- H interstitial defect in amorphous InGaZnO4: HSE06 (remark: a learned potential made the glass; probably too shallow; leaves out levels buried in the valence band) standard deviation over sites of the filled Kohn-Sham level of H (charge -1) 0.22 eV
- interstitial H atom in the vicinity of the a-Al2O3/a-In3GaZn2O8 interface, distance to interface 1 = 5.8 Å, in a-Al2O3, CN(O) = 1 at q = +1, CN(Al) = 2 at q = -1, E_F - E_VBM(a-In3GaZn2O8) = 0, μ referenced to H2 molecules: HISS (remark: one site in one model; its depth differs with its charge; not checked against measurements) formation energy (charge +1) -3.18 eV, formation energy (charge -1) 4.99 eV
- fluorinated β-phase Ga2O3(010) with 11.6 F per square nanometre, ligand transfer F* + Hacac → acac* + HF, which hands acac to a top Ga atom (originally bonded to 3 F and 2 O), surface unit cell of 1.37 nm²: HSE06-D3(BJ)//r2SCAN+rVV10 (remark: r2SCAN+rVV10 missed its lab check on barriers; a lower path may exist; the saddle may be that of another motion; the surface is metastable, as it has a lower form) activation barrier (from the adsorbed state) 0.90 eV, transition-state energy (relative to the separated reactants) -0.98 eV, reverse barrier (from the adsorbed products) 0.42 eV, overall barrier (largest rise from any state to a later one, desorption included) 1.01 eV
- 4H-SiC (space group P63mc), W on Si's site, 4H polytype, charge 0, spin 1, on the quasi-cubic site of Si, about C3v symmetry, nucleus: Si with 4 C at 1.87 to 1.89 Å, 3.2 Å from the atom with the most spin, mean of 3 alike: PBEsol on HSE06 geometries (remark: the isotropic part lacks core polarization) isotropic ²⁹Si hyperfine coupling a -32.6 MHz, axial ²⁹Si hyperfine coupling b (A∥ = a + 2b) -1.53 MHz